Simulation summary

Within DFT-r2SCAN, a Zn atom (bonded to 4 O; 3.07 Å from the defect) at interstitial H (charge -1; as H on metal; nearest metals Zn at 1.7 Å, In at 2.0 Å, Zn at 2.5 Å, Ga at 3.1 Å and Zn at 3.1 Å) in amorphous oxide with a metal composition of In:Ga:Zn = 1:1:2 (remark: not checked against measurements; a learned potential made the glass; usually not the lowest form at this charge; without the cell's charged background, about 0.2 eV higher per unit of positive charge; with the core hole its sign may differ) is found to have an initial-state Zn 1s binding-energy shift (relative to its element's mean in the defect-free film) of 0.03 eV and an initial-state Zn 1s binding-energy shift (relative to the same atom without the defect) of 0.01 eV.